1. Cl2 precursor or reactant on an unpassivated β-Ga2O3(010) surface, molecularly adsorbed at 0.73 per nm²: r2SCAN+rVV10 (remark: not checked against measurements; the surface is metastable, as it has a lower form; at best metastable, as a reacted form is lower in r2SCAN+rVV10) adsorption energy E_ads (negative = exothermic) -0.88 eV